Calculations on Zr3Pt2NiSi3 [P3m1] with PBEsol yield a computed direct gap E_g,dir of 1.286 eV.
Calculations on Ga5AlAs4Sb2 [P3m1] with HSE06 yield a computed direct gap E_g,dir of 0.366 eV.
With evGW@r2SCAN, we obtain for Y3AlTe6 [R-3] (pressurized to 1 GPa) a computed direct gap E_g,dir of 2.102 eV.
With DD-r2SCANH, we obtain for barium tungsten oxide [I41/amd] a computed direct gap E_g,dir of 7.840 eV.
Calculations on C5H3BrN2O2 [P1] (at 4 GPa) with LDA yield a computed direct gap E_g,dir of 1.578 eV.
Calculations on Cd5MgSe4Te2 [P3m1] (+1.6% uniaxial strain along [11-20]) with r2SCAN+rVV10 yield a computed direct gap E_g,dir of 0.593 eV.
With HSEsol, we obtain for YScAl4N6 [Pm] (ε = +2.4% along [001], all other strain components zero) a computed direct gap E_g,dir of 2.421 eV.
With HSE06, we obtain for SrCu2S2 [P-3m1] a computed direct gap E_g,dir of 2.153 eV.
Calculations on Sc2Al3P3S3 [Pmm2] with AM05 yield a computed direct gap E_g,dir of 1.938 eV.
With HSE06, we obtain for La2C2P4ClF [Pm] a computed direct gap E_g,dir of 0.906 eV.
With HSE06, we obtain for ScGa2YN4 [Pmm2] a computed direct gap E_g,dir of 3.265 eV and a median energy of optical transitions of 7.322 eV.
With HSE06+D3, we obtain for C3H12AlN [R3m] (ε_biax = +2.4% in the (11-20) plane) a computed direct gap E_g,dir of 6.757 eV, an orientationally averaged effective hole mass (harmonic average) of 3.421 m₀, an elastic strain energy of 0.061 meV/atom and an average in-plane normal stress (+ tensile, − compressive) of 0.221 GPa.